Computed values

We ran DFT (r2SCAN) on Sc5MgZr2 [P-1] and found that its D(EF) is 1.17 per eV per atom. When triclinic V₃SeI₃Br₄ [P1, No. 1] is calculated with r2SCAN+U+rVV10, the minimum V–Se interatomic distance is 2.45 angstrom, the minimum V–Br interatomic distance is 2.54 angstrom and the minimum V–I interatomic distance is 2.72 angstrom. We ran DFT (r2SCAN) on orthorhombic Sr₂Zn₂Al [Immm, No. 71] and found that its bulk modulus B is 34 GPa. When Ti5TaPt2 [P-4m2] is calculated with DFT (r2SCAN), the tantalum electric field gradient (Vzz) is 31.8 ×10²¹ V/m², the tantalum electric field gradient (EFG) asymmetry parameter is 0.00, the magnitude of CQ(Ta) is 2438 MHz and the highest Ta NQR frequency is 522 MHz. We ran DFT (r2SCAN) on rhombohedral Li₃In₂ [R-3m, No. 166] (remark: metallic, and in good metals electrons carry most of the heat) and found that its electronic thermal conductivity LσT at room temperature (Wiedemann–Franz) is 62 W/(m·K), its Pugh's ratio B/G is 1.32, its longitudinal sound velocity vL is 3.95 km/s, its transverse elastic wave velocity vt is 2.42 km/s, its Debye velocity is 2.67 km/s, its ΘD is 298 K and its minimum lattice contribution to the thermal conductivity is 0.69 W/(m·K). When hexagonal BaNbO₃ [P6₃/mmc, No. 194] is calculated with r2SCAN+SOC, the valence-band spin splitting is 0.00 meV, the valence-band spin-splitting strength αv is 0.00 eV Å, the conduction-band spin splitting is 0.00 meV and the coefficient α of the linear-in-k spin splitting in the conduction band is 0.00 eV Å. When tetragonal Sr₂IrZn₃Ge₄ [P-4m2, No. 115] is calculated with DFT (r2SCAN), the number of 5d electrons per iridium atom in filled states is 8.3, the occupied Ir 5d band centre relative to EF is -2.53 eV, the number of 3d electrons per zinc atom in filled states is 9.9, the occupied Zn 3d band centre relative to EF is -7.80 eV, the number of 4s electrons per germanium atom in filled states is 1.7 and the occupied Ge 4s band centre relative to EF is -8.75 eV. When triclinic C₂₄H₂₄FeN₆O₂S₂ [P-1, No. 2] is calculated with r2SCAN+rVV10, the effective mass of electrons at an angle of 3° to the crystallographic c axis is 1.7 m0, the me* at 3° from a is 5.5 m0 and the electron effective mass m* along a direction tilted 2° from the reciprocal axis b* is 36 m0.